Task: estimate the r2SCAN ΔSCF on HSE06 geometries result for a Si atom (bonded to 4 O at 1.59 to 1.85 Å; 2.7 Å from the defect's centre; 5.6 Å into the amorphous SiO2 from the interface) at an O vacancy (charge +2; 5.5 Å into the amorphous SiO2 from the interface) in a stack of SiO₂ on (11̄00) GaN (remark: atoms' shifts narrowly missed their lab check; one small model of the interface; the frozen core made Si's shifts 12% too large in test molecules).
Answer: ΔBE(Si 2p) vs. the interior mean of defect-free amorphous SiO₂ 2.56 eV

Q: What does HSE06 ΔSCF give for a Si atom (bonded to 2 O at 1.63 Å and 2 N at 1.71 to 1.78 Å; bonded to the added O; 4.1 Å into the amorphous Si4O5N2 from the interface) at a Si dangling bond (backed by two N and one O) with added OH (charge 0; 4.2 Å into the amorphous Si4O5N2 from the interface) in a stack of Si(001)–Si₄O₅N₂ interface (remark: atoms' shifts narrowly missed their lab check; one small model of the interface; the frozen core made Si's shifts 12% too large in test molecules)?
A: The defect-induced shift in the Si 2p binding energy of the same atom is 0.59 eV.

Task: estimate the r2SCAN ΔSCF on HSE06 geometries result for a Si atom (bonded to 1 H at 1.48 Å and 3 Si at 2.31 to 2.33 Å; bonded to the added H; 2.1 Å into the Si from the interface) at a Si vacancy with added 3 H (charge +1; 3.3 Å into the Si from the interface) in a stack of Si(001)–SiO₂ interface model 3 (remark: atoms' shifts narrowly missed their lab check; one small model of the interface; a final state kept from drawing electrons into an empty level; the frozen core made Si's shifts 12% too large in test molecules).
Answer: defect-induced shift in the Si 2p binding energy of the same atom 0.23 eV

Task: estimate the PBEsol ΔSCF on HSE06 geometries result for a Si atom (bonded to 3 Si at 2.36 to 2.50 Å; 2.1 Å from the defect's centre; 8.2 Å into the Si from the other interface) at a Si vacancy (charge 0; 9.3 Å into the Si from the interface) in a stack of Si3N4 on Si(001) (remark: atoms' shifts narrowly missed their lab check; one small model of the interface; the frozen core made Si's shifts 12% too large in test molecules).
Answer: defect-induced shift in the Si 2p binding energy of the same atom -0.07 eV, initial-state Si 2p binding energy shift relative to the same atom in the defect-free structure 0.42 eV and Si 2p chemical shift due to final-state effects, relative to the same atom in the defect-free system -0.49 eV

Q: What does r2SCAN ΔSCF on HSE06 geometries give for a Si atom (bonded to 3 Si at 2.35 to 2.37 Å and 1 Ge at 2.40 Å; 2.4 Å from the defect's centre; 7.6 Å into the Si0.75Ge0.25 from the other interface) at interstitial H (charge -1; 7.7 Å into the Si0.75Ge0.25 from the interface) in a stack of commensurate Si on Si₀.₇₅Ge₀.₂₅(001) (remark: atoms' shifts narrowly missed their lab check; one small model of the interface; the frozen core made Si's shifts 12% too large in test molecules)?
A: The ΔE_B(Si 2p) with respect to the mean E_B inside the Si₀.₇₅Ge₀.₂₅ without the defect is -0.32 eV.

Task: estimate the HSE06 ΔSCF result for a Si atom (bonded to 1 O at 1.64 Å, 1 S at 2.03 Å and 2 Ge at 2.43 to 2.44 Å; bonded to the added S; at the Si0.75Ge0.25/SiO2 interface at the channel's lower face) at a Si dangling bond (backed by two Ge and one O) with added S (charge -1; 0.9 Å into the amorphous SiO2 from the Si0.75Ge0.25/SiO2 interface at the channel's lower face) in a stack of HfO₂/SiO₂/Si₀.₇₅Ge₀.₂₅(001) (channel strained to Si) (remark: atoms' shifts narrowly missed their lab check; one small model of the interface; the alloy is an ordered stand-in; the frozen core made Si's shifts 12% too large in test molecules).
Answer: ΔE_B(Si 2p) with respect to the mean E_B inside the Si₀.₇₅Ge₀.₂₅ without the defect 0.71 eV

Q: What does PBEsol ΔSCF on r2SCAN geometries give for a Si_Hf-La_Hf pair in hafnon (hafnium silicate) (charge -1, atom: Si with 5 O at 1.72 to 1.84 Å, part of the defect) (remark: such values missed their lab check; the frozen core may make Si's shifts 10 to 20% too large)?
A: The Si 2p core-level shift relative to the perfect crystal is 1.94 eV.

Q: What does HSE06 ΔSCF give for a Si atom (bonded to 4 O at 1.59 to 1.68 Å; 2.8 Å from the defect's centre; 3.6 Å into the amorphous SiO2 from the interface) at an O vacancy (charge +2; 2.9 Å into the amorphous SiO2 from the interface) in a stack of model 2 of the amorphous SiO₂/amorphous InGaZnO₄ heterostructure (remark: atoms' shifts narrowly missed their lab check; one small model of the interface; includes a wider rearrangement of the stack; atoms move off their sites; the frozen core made Si's shifts 12% too large in test molecules)?
A: The defect-induced shift in the Si 2p binding energy of the same atom is 0.64 eV.

Q: What does r2SCAN ΔSCF on HSE06 geometries give for a Si atom (bonded to 3 O at 1.63 to 1.64 Å; 1.5 Å from the defect's centre; 4.1 Å into the amorphous SiO2 from the interface) at an O vacancy (charge 0; 4.6 Å into the amorphous SiO2 from the interface) in a stack of SiO2 on 4H-SiC(1-100) (remark: atoms' shifts narrowly missed their lab check; one small model of the interface; the frozen core made Si's shifts 12% too large in test molecules)?
A: The defect-induced shift in the Si 2p binding energy of the same atom is -0.91 eV.

Task: estimate the LAK ΔSCF on r2SCAN geometries result for a Si atom (bonded to 3 O at 1.66 to 1.74 Å and 1 Ti at 2.78 Å; 1.2 Å from the defect's centre; 2.6 Å into the amorphous SiO2 from the electrode's outer plane) at an O vacancy (1.9 Å into the amorphous SiO2 from the electrode's outer plane) in a stack of TiN(001)/a-SiO₂/TiN(001) stack with 1.7 extra O atoms per nm² (remark: atoms' shifts narrowly missed their lab check; one small model of the interface; the shift's zero is unsure by a few tenths of an eV; the frozen core made Si's shifts 12% too large in test molecules).
Answer: E_B(Si 2p) − ⟨E_B⟩(Si 2p in defect-free amorphous SiO₂, 3–5.5 Å from the metal) -2.24 eV

Task: estimate the r2SCAN ΔSCF on HSE06 geometries result for a Si atom (bonded to 4 O at 1.60 to 1.64 Å; 5.9 Å into the amorphous SiO2 from the interface) in a stack of amorphous SiO₂ on a rutile SnO₂(101) substrate (remark: atoms' shifts narrowly missed their lab check; one small model of the interface; the frozen core made Si's shifts 12% too large in test molecules).
Answer: Si 2p core-level shift with respect to the mean binding energy in the a-SiO₂ interior 0.01 eV

Task: estimate the PBEsol ΔSCF on HSE06 geometries result for a Si atom (bonded to 2 O at 1.61 to 1.76 Å and 2 Si at 2.33 to 2.35 Å; 2.4 Å from the defect's centre; 0.5 Å into the Si from the interface) at an O vacancy with added H (charge +3; 0.5 Å into the amorphous HfO2 from the interface) in a stack of Si(001)–HfO₂ interface (remark: atoms' shifts narrowly missed their lab check; one small model of the interface; includes a wider rearrangement of the stack; atoms move off their sites; the passivant doesn't stay bonded at the defect; the frozen core made Si's shifts 12% too large in test molecules).
Answer: defect-induced shift in the Si 2p binding energy of the same atom 0.17 eV, initial-state Si 2p binding energy shift relative to the same atom in the defect-free structure 0.12 eV and Si 2p chemical shift due to final-state effects, relative to the same atom in the defect-free system 0.05 eV